Calculated properties

Task: estimate the DFT (r2SCAN) result for scandium iridium oxide (Sc3IrO7) (C2221).
Answer: separation of the two highest valence bands in the VBM spin channel 0.00 eV

Task: estimate the r2SCAN+U result for HgZnNiF6 (P-31c).
Answer: separation of the two highest valence bands in the VBM spin channel 0.00 eV

Q: What does r2SCAN+U give for nickel manganese oxide (NiMn3O8) (R-3m)?
A: The separation of the two highest valence bands in the VBM spin channel is 0.00 eV.

Q: What does DFT (r2SCAN) give for radium scandium osmium oxide (Ra2ScOsO6) (Fm-3m)?
A: The separation of the two highest valence bands in the VBM spin channel is 0.32 eV.